| Crystal | Symmetry | Case | measured | Method | Remark | Magnetic moment per atom [μB per atom] |
|---|---|---|---|---|---|---|
| SmMn2Si2 | I4/mmm | - | - | r²SCAN | - | 1.99 |
| RuPtPdNi | Pmmm | with the lattice vectors of FePtPdNi | - | LAK | - | 1.01 |
| VSnS2Se2 | P3m1 | under biaxial strain of +1.6% in the (0001) plane | - | r2SCAN+D3(BJ) | - | 0.17 |
| SnNiPF | P4/mmm | at 4 GPa | - | TPSS | - | 0.19 |
| CdCoO2 | Pmc21 | spins alternating (001) planes | - | PBE+U | - | 0.00 |
| Fe2Co4PbSi | R-3m | - | - | PBE | - | 1.18 |
| Cu3Au-type MnNi3 | - | - | saturation moment per atom 1.02 μB (atomically ordered) | PBE | - | 1.19 |
| Mn2Co4GaGe | R-3m | - | - | r²SCAN | - | 1.15 |
| TaNbCo4 | F-43m | - | - | r²SCAN | - | 1.06 |
| CdMn2ZnTe4 | Cm | - | - | PBE+U | - | 1.25 |
| AgMnW2O8 | C2/c | - | - | r²SCAN | - | 0.33 |
| C15 TaCo2 | Fd-3m | - | - | PBE | - | 0.25 |
| MoReTe4 | P-6m2 | at 3 GPa | - | PBE | doubtful | 0.08 |
| Mn7Ni8Sn | R-3m | - | - | PBE | - | 1.90 |
| Ti3Se4 | C2/m | shear strain of +1.5% between the [001] and [010] directions | - | PBEsol | - | 0.00 |
| VSnSe4 | P-3m1 | +2.25% biaxial strain parallel to (0001), zero out-of-plane strain | - | LDA | - | 0.19 |